First-principles data

crystal  symmetry  method  result
orthorhombic Sc3Pt4In4  Immm  r2SCAN  interband ε2 (0.5 eV) 62; interband ε2 (0.75 eV) 60; interband ε2 (1 eV) 49; interband ε2 (1.25 eV) 36; interband ε2 (1.5 eV) 31; interband ε2 (2 eV) 18
triclinic NaInSn2Br6  P1  r2SCAN+rVV10  electron mass (at 20° from [101]) 0.52 m_e; electron mass (at 12° from [11−1]) 1.1 m_e; electron mass (at 5° from [1−1−1]) 2.4 m_e
Li2PaPuCl8  P-1  r2SCAN+rVV10  magnetisation 0.25 T; spin polarisation at Fermi level 100 %
Ba4RhSb  C2/c  r2SCAN  resistivity times mean free path along worst axis 88.7 ×10⁻¹⁶ Ω m²; spin polarisation of current -26 %